[r2SCAN] La-Ag-In compound La2Ag2In (P4/mbm): permittivity at 633 nm (ε1) = -3.0, permittivity at 633 nm (ε2) = 17